First-principles data

[PBE0] CoBr3 in C2/m: computed band gap = 3.14 eV
[SCAN0] ZrCoAs in F-43m, -1.2% biaxial strain in the (001) plane: computed band gap = 2.75 eV
[HSE12] trigonal Li3Ta2BiO9 in P-3m1: computed band gap = 4.00 eV
[LDA] SrGeS2 in R-3m: mean electron mass = 0.27 electron masses